formula, symmetry, case, functional, remark, result
WSi2, I4/mmm, "free-standing 1.17 nm thick (001) film, 9 atomic layers, both faces Si-terminated and cut 1.29 Å above the next W layer, 300 K, current along [010]", PBEsol on rescaled r2SCAN geometries, not checked against measurements, ballistic electrical conductance per unit transverse length 6.15 G₀/nm; area-specific ballistic conductance G_bal/A 0.408 ×10¹⁵ S/m²; specific ballistic conductance (G/A) divided by its bulk value 3.00; conductivity relative to bulk at the same constant relaxation time 1.80
the reaction CH2CC* → CHCC* + H* on W(110), -, -, harmonic transition-state theory on optB88-vdW//rev-vdW-DF2, the same calculation in rev-vdW-DF2 missed its lab check on barriers, "log10 of the forward rate coefficient in s⁻¹ at 200 °C 4.7; log10 of the forward rate coefficient in s⁻¹ at 300 °C 6.2; log10 of the forward rate coefficient in s⁻¹ at 400 °C 7.2; log10 of the reverse rate constant in s⁻¹ at 300 °C, per site at unit coverages 3.7"
monoclinic HfO₂, P2₁/c, "Si(Hf) defect, charge -1, spin 1/2, about C1 symmetry, nucleus: Si with 3 O at 1.67 to 1.70 Å, part of the defect and with the most spin", hybrid DFT (HSE06), the isotropic part lacks core polarization, weakest principal silicon-29 hyperfine coupling -1689 MHz; intermediate-magnitude principal value of the ²⁹Si hyperfine tensor -1690 MHz; ²⁹Si A-tensor eigenvalue of greatest magnitude -1870 MHz
(110) surface of molybdenum with a 2×1 superstructure of oxygen in threefold hollows at half-monolayer coverage, -, "Hf atom (in C6H18HfN3; bonded to 3 N, and to 2 O of the surface) of reacted Hf(NMe2)4 (split into C6H18HfN3 (on Mo and O) and C2H6N (on Mo)), coverage 0.89 per nm²", r2SCAN ΔSCF on r2SCAN+rVV10 geometries, not checked against measurements; other products may be lower; less sure for a transition metal in a compound, "core-level Hf 4f7/2 binding-energy shift (relative to Hf bonded to 4 N in gaseous Hf(NMe2)4, after adding the adsorbate-free surface's work function) 0.47 eV; initial-state part of the Hf 4f7/2 shift (relative to Hf bonded to 4 N in gaseous Hf(NMe2)4, after adding the adsorbate-free surface's work function) 2.30 eV; final-state (screening) part of the Hf 4f7/2 shift (relative to Hf bonded to 4 N in gaseous Hf(NMe2)4, after adding the adsorbate-free surface's work function) -1.83 eV"
ligand substitution reaction [Au(H₂O)₄]³⁺ + C₃H₄N₂ → [Au(C₃H₄N₂)(H₂O)₃]³⁺ + H₂O in water, -, "ligand, in any protonation state: pyrazole", ωB97M-V/SMD//B3LYP-D4 with no outer waters, this method missed its lab check; the method's mean absolute error on like measurements is 8.1 log units, "log₁₀ K_bind (25 °C) 15.8; standard free energy of reaction (ΔG°_r, 25 °C) -90.3 kJ/mol"
aqueous [Bi(NH3)6(H2O)]³⁺, -, "capped octahedral, singlet", ωB97M-V/SMD//B3LYP-D4 with no outer waters, -, HOMO level -9.656 eV; ε_LUMO (orbital may be diffuse) 0.560 eV; continuum solvation free energy ΔG_solv -1676.7 kJ/mol; total dipole moment (COM origin) 4.37 D
an O dangling bond (backed by one Hf) near the interface of amorphous HfO2 on monolayer MoS2, -, "2.0 Å into the amorphous HfO2 from interface 1, Fermi level at the VBM of monolayer MoS2, against H2 molecules", HISS, one site in one model; not checked against measurements, "E_f from the H-passivated site, q = +1 2.04 eV; E_f from the H-passivated site, q = 0 3.07 eV; E_f from the H-passivated site, q = -1 4.07 eV"
the Al adatom on Al-terminated D022 Al3Hf(101), -, "ideal cut, lowest-energy termination", RPBE + transition-state theory with r2SCAN vibrations, the same calculation in r2SCAN missed its lab check on pure metals' adatoms, log10 of the defect diffusivity along [010] in cm²/s at 300 °C -3.4; common logarithm of the surface mass-transport product δD (cm³/s) for diffusion along [010] in stoichiometric material at 100 °C -23.2; common logarithm of the surface mass-transport product δD (cm³/s) for diffusion along [010] in stoichiometric material at 300 °C -18.3; common logarithm of the surface mass-transport product δD (cm³/s) for diffusion along [010] in stoichiometric material at 400 °C -16.9
reaction Ru(C2H5)Cp(CO)2* + H* → Ru(C2H5)(CO)2* + CpH* on Ru(0001) precovered with 7.5 H per nm², -, 1.59 nm² cell, rev-vdW-DF2, "this method missed its lab check on clean surfaces' barriers; a lower path, on which other bonds change too, may exist; DFT didn't follow the whole path; the clean surface's cell may differ in width; the clean surface's value is doubtful", "TS energy shift, covered minus clean surface, gas-referenced 0.80 eV"
transition state of the gas-phase oxidative addition Ru(PhEt) + NH3 → RuH(PhEt)(NH2), -, triplet path; PhEt: ethylbenzene, ωB97X-D3(BJ), -, r_N–H (breaking bond) 1.49 Å; bond order (Mayer) of the N–H bond undergoing cleavage 0.42; forming Ru–N bond length 2.04 Å; Mayer bond order of the incipient Ru···N bond 0.59; forming Ru–H bond length 1.67 Å; Mayer bond order of the incipient Ru···H bond 0.57
amorphous In-Ga-Zn oxide (In:Ga:Zn = 1:3:2), -, "O atom (neighbours Ga at 1.82 Å (which has 3 O), Ga at 1.86 Å (4 O), Zn at 1.90 Å (4 O); 3.04 Å from the defect) at an O vacancy (charge +1; the missing O was bonded to 2 Ga and 1 Zn; nearest metals Ga at 1.9 Å, Ga at 1.9 Å, Zn at 2.8 Å, Ga at 3.2 Å and Ga at 3.3 Å)", LAK on r2SCAN geometries, a learned potential made the glass; this form is never the stable one in HSE06, atomic s spin population ρ_s in the PAW sphere 0.004 electrons; p-orbital spin population in the atom's PAW sphere 0.062 electrons
junction of two (111)-oriented face-centered cubic iridium crystals separated by 4 atomic planes of (110)-oriented body-centered cubic tantalum, -, "listed from the bottom up, matched at 6:5:6 surface cells, strained by up to 0.9%, each crystal's close-packed rows turned from the last one's by 19° then 19°, the two leads twinned", RPBE, the same calculation in r2SCAN missed its lab check; an idealized interface, work of adhesion W_ad at the Ta/upper Ir interface 4.88 J/m2
amorphous InGaZnO₄ with a low mass density of 4.75 g cm⁻³, -, "O atom (neighbours Ga at 1.83 Å (which has 4 O), Ga at 1.85 Å (4 O), In at 2.18 Å (5 O), In at 2.40 Å (6 O); 2.96 Å from the defect) at interstitial H (charge -1; as H on metal; nearest metals Ga at 1.6 Å, In at 2.9 Å, Zn at 2.9 Å, In at 3.1 Å and Zn at 3.1 Å)", LAK ΔSCF on r2SCAN geometries, "not checked against measurements; a learned potential made the glass; the structure isn't a minimum in HSE06; usually not the lowest form at this charge; includes a lasting rearrangement of the glass; without the cell's charged background, about 0.2 eV higher per unit of positive charge", ΔE_B(O 1s) with respect to the pristine-film O average 0.00 eV
tetragonal (P42/nmc) HfO2 with Mg on 9.38% of the cation sites and compensating vacancies on 4.69% of the O sites, -, "stress-free, one quasi-random Hf29Mg3O61 cell", hybrid DFT (HSE06), "not checked against measurements; the tetragonal cell is distorted, and is tetragonal only on average; nearer to cubic than to tetragonal", average high-frequency dielectric constant ε_∞ 4.26
cyclo[C(CH₂CH₃)(SiCl₃)CHCHCHCH]* decomposition to (EtCp)* and SiCl₃* over Ni-terminated δ-Ni₂Si(100) (indexed with b < a < c), -, -, r2SCAN+rVV10//rev-vdW-DF2, "the same calculation in rev-vdW-DF2 missed its lab check; only an estimate, as no saddle converged", "E_TS − E_IS, with the adsorbed reactant as initial state 1.74 eV; E_TS relative to the gas-phase reactant -0.56 eV"
wurtzite-type Al₀.₆₇Sc₀.₃₃N doped with silicon on 2.08% of the cation sites and carbon on 2.08% of the anion sites, -, "stress-free, one quasi-random Al31Sc16SiCN47 cell, single domain", r2SCAN+rVV10, not checked against measurements, "33 component of the piezoelectric stress tensor e 2.55 C/m2; 31 component of the piezoelectric stress tensor e -0.77 C/m2; 15 component of the piezoelectric stress tensor e -0.24 C/m2; piezoelectric modulus e31,f of a laterally clamped film -2.40 C/m2"
protolytic elimination of CH₄ from Zn(CH₃)₂ + HI to form Zn(CH₃)I in the gas phase, -, -, ωB97X-D3(BJ), -, "length of the reacting Zn–C bond in the first reactant 1.94 Å; Zn-C Mayer BO (reacting bond, reactant 1) 1.01; first reactant's Hirshfeld charge on zinc 0.48 e; d(H–I) of the reacting bond in the second reactant 1.61 Å; BO_Mayer(H–I) of the reacting bond in reactant 2 0.99"
"t-ZrO₂ (001) slab in vacuum (P42/nmc, 6 cation layers)", -, "indexed on a 3.6 × 3.6 × 5.2 Å cell, with 1 × (O replaced by 2 Cl) on each face per 26 Å² cell", PBEsol on r2SCAN+rVV10 geometries, not checked against measurements; it may have no barrier to the lower form; only metastable, "surface formation energy (mean of both faces, relative to the crystal and free HCl and H2O at 0 K) 1.10 J/m2; ΔE vs. bulk m-phase (P21/c) and free HCl and H₂O at 0 K 374.3 meV per cation; ΔE per O → 2 Cl exchange vs. the bare slab (HCl in, H₂O out, negative if favorable) -0.410 eV; magnitude of the vacuum-level step across the film 0.00 eV"
SnO2, P42/mnm, "slip by [100] on (001), between atomic planes 1.60 Å apart", PBEsol on r2SCAN geometries, not checked against measurements, "γ_usf, relaxed parallel as well as perpendicular to the slip plane 4007 mJ/m²"
c-BP, -, "Sb(B) defect, charge +2", DFT (r2SCAN), -, Sb off-site displacement Δr 0.01 Å
gas-phase dissociative ionization e⁻ + SiH2(NCMe) → SiH(NCMe)⁺ + H + 2 e⁻, -, NCMe: acetonitrile, r2SCAN-D4//ωB97X-D3(BJ), not checked against measurements, thermochemical threshold at 0 K 9.47 eV
SrAl₂Si₂ (strontium aluminum silicide), P-3m1, r2SCAN structure, r2SCAN + spin-orbit coupling + Boltzmann transport with a constant mean free path, the same calculation in r2SCAN missed its lab check; the mean Hall coefficient's sign depends on the scattering that is assumed; so anisotropic that a polycrystal's value can lie far from the mean, apparent carrier conc. n_Hall at 295 K (from magnitude of avg. R_H) 0.180 ×10²² cm⁻³; Hall mobility μ_H at 295 K per nanometer of mean free path 2.41 cm² V⁻¹ s⁻¹
"t-Hf₀.₅Zr₀.₅O₂ (110) slab in vacuum (P42/nmc, 6 cation layers)", -, "indexed on a 3.6 × 3.6 × 5.2 Å cell, Hf and Zr in alternate planes, at -3% biaxial strain, bare", r2SCAN+rVV10, not checked against measurements; it may have no barrier to the lower form; only metastable, longitudinal surface stress along the 4.91 Å edge of the surface cell (negative if compressive) 5.56 N/m; tension-positive surface stress at right angles to the cell's 4.91 Å side 6.53 N/m; shear surface stress along the 4.91 Å cell edge (absolute value) 0.04 N/m
Mo(N(CH3)2)2(NH2) adsorbed on Mo/N-terminated β-Mo2N(001), -, -, rev-vdW-DF2, -, shortest adsorbate-surface Mo-Mo bond length 2.34 Å; shortest N–Mo bond length between adsorbate and surface 2.15 Å; longest molybdenum-nitrogen bond length in the adsorbate 2.14 Å; longest carbon-nitrogen bond length in the adsorbate 1.48 Å
antipolar orthorhombic (Pbca) HfO2 with La on 6.25% of the cation sites and Mo on 3.12% of the cation sites, -, "stress-free, one quasi-random Hf29La2MoO64 cell", DFT-PBEsol, not checked against measurements, smallest of the three pseudocubic lattice parameters 5.032 Å; intermediate edge length of the pseudocubic cell 5.082 Å; longest edge of the pseudocubic cell 5.240 Å
rutile-type TiO₂, -, "(001) film at +0.5% biaxial strain, space group I212121, the ideal rutile cell's axes a ≤ b", PBEsol on r2SCAN+rVV10 geometries, this method missed its lab check; its symmetry isn't settled, a-axis high-frequency permittivity ε_∞ 7.32; ion-clamped dielectric constant along b 7.32; clamped-ion dielectric constant in the c direction 8.87
near-interface O vacancy in interface model 2 of SiO₂ on Si(001), -, "1.4 Å into the Si from interface 1, total charge 0, reaction: Si-Si + NH3 → Si-NH2 + H-Si", RPBE + transition-state theory with a kT/h prefactor, one path at one site in one model; the bonds that change differ from those named; may include a change elsewhere in the stack; not checked against measurements, log₁₀ of the forward reaction rate (s⁻¹) including zero-point energy at 125 °C 1.1; log₁₀ of the forward reaction rate (s⁻¹) including zero-point energy at 400 °C 6.1; log10 of the ZPE-corrected reverse rate constant in s⁻¹ at 125 °C 4.2; log10 of the ZPE-corrected reverse rate constant in s⁻¹ at 400 °C 8.0
wurtzite GaN, P63mc, "F on N's site next to interstitial H, charge +1, C1 symmetry, local vibrational mode: the highest of 4", HSE06 at r2SCAN's lattice, -, "ω_harm (72-site cell, 1 k-point) 1859 cm-1"
layered hexagonal (held flat) Al0.75Sc0.25N with Zn on 6.25% of the cation sites and compensating vacancies on 2.08% of the N sites, -, "stress-free, one quasi-random Al33Sc12Zn3N47 cell", r2SCAN+rVV10, -, crystal volume per cation-sublattice site 21.47 Å^3; c/a ratio 1.241
clean (100) surface of TiN, -, "bis(cyclopentadienyl)dihydridomolybdenum adsorbed on a full inhibitor layer of acetylacetone (enol) (bound by Hacac → C5H7O2* + ½ H2; 3.4 per nm²), 1.78 nm² cell", transition-state theory on rev-vdW-DF2//r2SCAN+rVV10, not checked against measurements; with estimated vibrations, log10 of the molecular desorption rate constant in s⁻¹ at 150 °C 12.4
transition state of carbon in-diffusion at the Ni–Si-terminated NiSi(111) surface, -, "axes b < a < c, 1.3 C atoms/nm², between its most stable site on the surface and that up to 2.15 Å deep", rev-vdW-DF2, the saddle leads to a state with a displaced host atom, maximal displacement magnitude among host atoms 1.10 Å; elastic energy of the host crystal 1.27 eV
scission of NH₃* into NH₂* and H* on the (011) face of IrSi terminated by Si (axes b < a < c), -, -, optB88-vdW//rev-vdW-DF2, not checked against measurements, reaction energy at infinite separation of the adsorbed species -0.03 eV